- CH2CHCH adsorbed on the Pt (111) facet: RPBE//rev-vdW-DF2 (remark: the same calculation in rev-vdW-DF2 missed its lab check) formation energy (against CH4(g) and H2(g)) 3.48 eV
- Ir self-diffusion along the coincidence interface of Ir(111) with Al-terminated α-Al2O3(0001), commensurate 3:1 interface supercell, rotated 30°, Al2O3 strained -1.1%/-1.1%: r²SCAN (remark: this method missed its lab check; an idealized interface; the cell's two interfaces act on each other across the thin layer) activation energy including any defect formation (along [-101]) 3.29 eV, activation energy including any defect formation (along [1-21]) 3.29 eV, activation energy in the easiest direction minus the bulk's -1.03 eV
- parallel bilayer of H-MoTe2 midway between AbA BcB and AbA CaC stacking, under a normal load of 1 GPa, stacking sequence read from the bottom, uppercase = anion: rev-vdW-DF2 (remark: not checked against measurements; sensitive to the choice of valence shells) energy (enthalpy) relative to AbA BcB stacking 32.36 meV per unit cell, interlayer spacing between the facing atomic planes 3.442 Å
- cubic diamond (carbon), substitutional W dopant, charge state +1, 1 unpaired electron, free-carrier scattering neglected, defect concentration 1 × 10²⁰ cm⁻³: HSE06 (partly with r2SCAN force constants) + T-matrix and Boltzmann transport (remark: the same calculation in r2SCAN missed its lab check on dopants that give free carriers; leaves out scattering by the defect's spin or reorientation; rough, as its electronic state depends on the k-points; the force constants are rough) lattice thermal conductivity at 200 K 364 W/(m K), lattice thermal conductivity at 400 K 366 W/(m K), lattice thermal conductivity at 600 K 362 W/(m K)
- reaction Ru(EtCp)2(g) + 37/2 O2(g) → Ru(s) + 14 CO2(g) + 9 H2O(g): ωB97M-V with measured sublimation enthalpies (remark: this method missed its lab check) reaction enthalpy at 298 K -79.12 eV
- adsorbed CH3CNCH3 on Al-terminated RuAl(100): optB88-vdW//rev-vdW-DF2 (remark: the same calculation in rev-vdW-DF2 missed its lab check) formation energy (against CH4(g), NH3(g) and H2(g)) 2.06 eV
- dhcp La [P63/mmc], r2SCAN structure: LAK (remark: the structure isn't fully relaxed; the lattice has imaginary phonons at 295 K in one or more functionals) mean Fermi velocity 4.09 ×10⁵ m/s
- rock salt-type GaN:Zn,Hf (16.7% Zn, 16.7% Hf, relative to all cations), fully relaxed, single Ga32Zn8Hf8N48 SQS: r²SCAN (remark: the same calculation in r2SCAN+rVV10 missed its lab check) energy relative to the wurtzite phase 575.6 meV per formula unit
- model 3 of the SiO2/Si(001) interface, O atom (bonded to 1 Si at 1.53 Å; 0.0 Å from the defect's centre; 5.5 Å into the amorphous SiO2 from the interface) at an O dangling bond (backed by one Si) (charge -1; 5.5 Å into the amorphous SiO2 from the interface) in a stack: PBEsol ΔSCF on HSE06 geometries (remark: atoms' shifts narrowly missed their lab check; one small model of the interface) core-level O 1s binding-energy shift (relative to the same atom without the defect) -4.94 eV, initial-state part of the O 1s shift (relative to the same atom without the defect) -4.04 eV, final-state (screening) part of the O 1s shift (relative to the same atom without the defect) -0.90 eV
- amorphous In-Ga-Zn oxide (In:Ga:Zn = 10:1:1), O atom (bonded to 4 In; 3.56 Å from the defect) at interstitial H (charge -1; as H on metal; nearest metals In at 1.9 Å, In at 2.3 Å, In at 2.9 Å, Ga at 3.1 Å and Ga at 3.4 Å): r²SCAN (remark: not checked against measurements; a learned potential made the glass; usually not the lowest form at this charge; without the cell's charged background, about 0.2 eV higher per unit of positive charge; with the core hole its sign may differ) initial-state O 1s binding-energy shift (relative to its element's mean in the defect-free film) 0.08 eV, initial-state O 1s binding-energy shift (relative to the same atom without the defect) 0.04 eV
- gas-phase abstraction from TaCl5 by SiH3 to form TaCl4 and SiH3Cl: ωB97X-D3(BJ) Hirshfeld charge on the Ta in the first product 0.54 e, Si-Cl distance (new bond in the second product) 2.05 Å, Si-Cl Mayer bond order (new bond in the second product) 1.13, Hirshfeld charge on the Si in the second product 0.34 e
- amorphous In-Ga-Zn oxide (In:Ga:Zn = 4:2:3), O atom (bonded to 2 In and 2 Zn; 3.78 Å from the defect) at interstitial H (charge -1; as a hydroxyl; nearest metals Zn at 2.3 Å, Ga at 2.3 Å, Zn at 2.6 Å, Zn at 2.7 Å and In at 2.7 Å): LAK on r2SCAN geometries (remark: such values missed their lab check; a learned potential made the glass; metals trap two of the electrons, and in HSE06 such forms are almost never as stable as charge +1) quadrupole coupling C_Q of ¹⁷O 1.24 MHz
- the reaction Rh(cyclo[CCH2CH2CHCHCH2CH2CH])(acac)* → Rh(acac)* + cyclo[CCH2CH2CHCHCH2CH2CH]* on Rh(211), acac: acetylacetonate: harmonic transition-state theory on RPBE//rev-vdW-DF2 (remark: the barrier may be far too high, as the path may not begin at the reactant's lowest pose; DFT didn't follow the whole path) log10 of the forward rate constant in s⁻¹ (200 °C) 10.8, log10 of the forward rate constant in s⁻¹ (300 °C) 11.5, log10 of the forward rate constant in s⁻¹ (400 °C) 12.0, log10 of the backward rate constant in s⁻¹ (300 °C, per site at unit coverages) 6.2
- coincidence interface of IrAl(110) with O-terminated α-quartz SiO2(0001), commensurate 10:6 interface supercell, rotated 0°, SiO2 strained 1.4%/-0.6%: GGA-PBEsol (remark: not checked against measurements; an idealized interface; a lower structure may exist; the partner has distorted; the bare oxygen-rich face may have a lower form) work of cleaving inside the IrAl, leaving its interfacial layer attached 4.01 J/m²
- SiH2F* → SiH2* + F* on Ru/Si-terminated RuSi(110) with the CsCl structure: optB88-vdW//rev-vdW-DF2 (remark: not checked against measurements) reaction energy (each species adsorbed separately) 0.73 eV
- HfCp(NMe2)3 adsorbed on bare Mo(110), not dissociated, surface concentration 0.89E14 cm-2: rev-vdW-DF2 (remark: the same calculation in r2SCAN+rVV10 missed its lab check) adsorption energy (negative if bound) -2.90 eV
- the aqueous cleavage of the As-O bond of As(OH)2-OAs(OH)2 (a cluster model of the native oxide of a III-V compound of As) by HF2⁻, 3 further explicit waters, etchant at 1 mol/L, direct path with no adduct: ωB97M-V/C-PCM//B3LYP-D4 (remark: this method missed its lab check; the change with temperature is unreliable) log10 of the Eyring rate per bond in s⁻¹ (80 °C, 1 mol/L of etchant) 4.1
- bare (100)-oriented silicon surface with asymmetric dimers in a primitive (2×2) pattern, Sn atom (in Cl2Sn; bonded to 2 Cl, and to Si of the surface) of reacted SnCl4 (split into Cl2Sn (on Si) and 2 × Cl (on Si)), coverage 0.85 × 10¹⁴ cm⁻²: PBEsol ΔSCF on r2SCAN+rVV10 geometries (remark: not checked against measurements; other products may be lower; less sure, as electrons probably drifted into a level that the hole pulls down) core-level Sn 3d5/2 binding-energy shift (relative to Sn bonded to 4 Cl in gaseous SnCl4) -3.19 eV
- a free-standing (011) film of 8 cation layers cut from polar orthorhombic (Pca21) ZrO2, polar axis c, with 2 H2O taken up on each face and 1 × (H⁺ taken off on the positive face and H⁺ added on the negative face) per 38 Å² cell: r2SCAN+rVV10 (remark: not checked against measurements) spacing between cation layers 1 and 2 (counted from the polarization's positive face) 1.686 Å, spacing between cation layers 2 and 3 (counted from the polarization's positive face) 1.850 Å, spacing between cation layers 3 and 4 (counted from the polarization's positive face) 1.780 Å, spacing between cation layers 4 and 5 (counted from the polarization's positive face) 1.801 Å, spacing between cation layers 5 and 6 (counted from the polarization's positive face) 1.787 Å, spacing between cation layers 6 and 7 (counted from the polarization's positive face) 1.813 Å
- amorphous In-Ga-Zn oxide (In:Ga:Zn = 1:3:2), O atom (bonded to 2 In, 1 Ga and 1 Zn; 3.37 Å from the defect) at an O vacancy (charge +2; the missing O was bonded to 1 In, 1 Ga and 1 Zn; nearest metals Zn at 2.4 Å, In at 2.9 Å, Ga at 3.2 Å, Ga at 3.3 Å and Ga at 3.4 Å): r²SCAN (remark: such values missed their lab check; a learned potential made the glass) quadrupole coupling C_Q of ¹⁷O 3.34 MHz, field-gradient asymmetry η 0.78
- 4H-SiC(0001), with one H on each top Si atom, reaction Si-H* + HfCl4 → Si-HfCl3* + HCl, 0.98 nm² cell, gas at 10 Pa: transition-state theory on optB88-vdW//r2SCAN+rVV10 (remark: r2SCAN+rVV10 missed its lab check on sticking probabilities; on the hexagonally stacked one of this polytype's two terraces; with estimated vibrations) log10 of the rate constant of the reaction from the adsorbed state in s⁻¹ (250 °C) -14.9
- reaction cyclo[CH(SiCl)CHCHCHCH]* → cyclo[CH(Si)CHCHCHCH]* + Cl* on Si-terminated hexagonal MoSi2(10-11): rev-vdW-DF2 Cl-Si distance in the transition state (breaking bond) 2.77 Å, magnitude of the transition state's imaginary frequency (rigid slab) 85 cm-1, net Bader charge on the adsorbate in the transition state -1.58 e, zero-point correction to the forward barrier -0.02 eV
- wurtzite ZnO containing 25 at.% magnesium relative to total cations, cell relaxed to zero stress, single Zn36Mg12O48 SQS, all units switched together via the layered hexagonal phase: r²SCAN (remark: not checked against measurements) switching barrier 73.5 meV per formula unit, energy of the reversed state relative to the start, with the dopants left in place 0.0 meV per formula unit
- cubic diindium trioxide, interstitial F, 1E20 defects/cc, defect charge -1, free-carrier scattering off: r2SCAN + T-matrix and Boltzmann transport (remark: this method missed its lab check on dopants that give free carriers; the defect's scattering is probably a little low) lattice thermal conductivity at 200 K 20.9 W/(m K), lattice thermal conductivity at 400 K 9.22 W/(m K), lattice thermal conductivity at 600 K 6.17 W/(m K)
- beta-gallium sesquioxide [C2/m], K substitutional on Ga, Wyckoff position 4i, 6-fold coordinated by O, average bond length 2.00 Å: r²SCAN (remark: a lower state may be missing) unpaired electrons (charge -1) 1, unpaired electrons (charge -2) 0.0
- gaseous SnCl4(SMe2), name: tetrachloro(dimethyl sulfide)tin: ωB97X-D3(BJ) Sn-Cl distance (center to ligand) 2.317 Å, Sn-S distance 2.685 Å, smallest Cl-Sn-Cl angle 97 degrees, largest Cl-Sn-Cl angle 121 degrees, smallest Cl-Sn-S angle 81 degrees, largest Cl-Sn-S angle 176 degrees
- OH-terminated a-WO3 (4.1 OH/nm²) as a model for tungsten native oxide, reaction C3H9Si* + H2 → C3H10Si + H* at a full inhibitor layer of (dimethylamino)trimethylsilane (bound by SiMe3(NMe2) + H* → SiC3H9* + C2H7N; 2.7 per nm²), supercell area of 1.46 nm²: optB88-vdW//r2SCAN+rVV10 (remark: r2SCAN+rVV10 missed its lab check on layers' densities and losses; one patch of a glass that a learned potential made) reaction energy (from the separated reactants to the adsorbed products) 1.15 eV, reaction energy (from the separated reactants to the separated products) 1.70 eV, desorption energy of the gaseous product 0.55 eV
- bare Cu(111) surface versus a methylated amorphous SiO2 surface used to model SiOCH, with 2.8 Si-CH3 and 1.4 OH per nm², initial uptake of AlCl3 after the inhibitor butanethiol (100 Pa; a layer with a one-molecule gap in each cell wherever it stays), partial pressure of the precursor: 10 Pa: transition-state theory on optB88-vdW//r2SCAN+rVV10 (no better than guessing on published processes) (remark: r2SCAN+rVV10 missed its lab check on sticking probabilities; first steps on ideal surfaces, not a film's selectivity; one patch of a glass that a learned potential made; the limits are for a further step that takes 1 s or no time; the slab may have a lower form; this approach missed its lab check on selectivity; uptake on Cu(111) is rough) lower limit of log10 of the uptake rate on Cu(111) over that on SiOCH (150 °C) -4.6, lower limit of log10 of the uptake rate on Cu(111) over that on SiOCH (250 °C) -6.9, upper limit of log10 of the uptake rate on Cu(111) over that on SiOCH (150 °C) -1.5, upper limit of log10 of the uptake rate on Cu(111) over that on SiOCH (250 °C) -2.0
- isolated slab of 6 cation layers cleaved from bulk rutile TiO2 (P42/mnm) along the (101) plane, 2×1 supercell, 2 × (O adsorbed as peroxide) per 50 Å² cell on each surface: r2SCAN+rVV10 (remark: not checked against measurements) change from the bulk in the spacing between cation layers 1 and 2 (counted from the surface, mean of both faces) -0.3 %, change from the bulk in the spacing between cation layers 2 and 3 (counted from the surface, mean of both faces) 0.6 %, change from the bulk in the spacing between cation layers 3 and 4 (counted from the surface, mean of both faces) -0.5 %
- Pt(CH3)Cl(CO)2···Al(CH3)2Cl product complex formed by gas-phase ligand exchange between PtCl2(CO)2 and Al(CH3)3, 2S+1 = 1: ωB97X-D3(BJ) entropy at 298 K and 1 bar relative to the separated reactants -168.3 J/(mol K), Cl-Al distance (additional bond between the two reactants) 2.39 Å, Cl-Al Mayer bond order (additional bond between the two reactants) 0.50, total Hirshfeld charge on the first reactant's atoms 0.14 e
- Cu2O(100) with bridging OH at an areal density of 5.6/nm², standing in for copper's native oxide, reaction C4H10O3P* + H2O → BuPO3H2 + OH* at a full inhibitor layer of butylphosphonic acid (bound by BuPO3H2 + OH* → PC4H10O3* + H2O; 5.6 per nm²), supercell area of 1.43 nm²: r2SCAN+rVV10 H-O distance at the transition state (a bond that the reaction forms) 1.41 Å, O-Cu distance at the transition state (a bond that the reaction forms) 2.17 Å, O-H distance at the transition state (a bond that the reaction breaks) 1.03 Å, O-Cu distance at the transition state (a bond that the reaction breaks, shortest of 3) 2.16 Å, O-Cu distance at the transition state (a bond that the reaction breaks, longest of 3) 3.18 Å, lower bound on the transition state's imaginary frequency 98 cm-1
- hydroxyl-covered monoclinic HfO2(001) with 7.6 bridged OH groups per nm², band of the rock of CH3 bonded to Si (mixed with the antisymmetric Si-C stretch of CH3 bonded to Si; the 3rd highest in wavenumber of 3 such; 2 modes per cell) at the reacting site after the step O-H* + SiMe3(NMe2) → O-SiMe3* + HNMe2, simulation cell of 1.1 nm²: r2SCAN+rVV10 (remark: not checked against measurements; the product may have lower forms) infrared intensity (per cell, field normal to the surface) 0.6 km/mol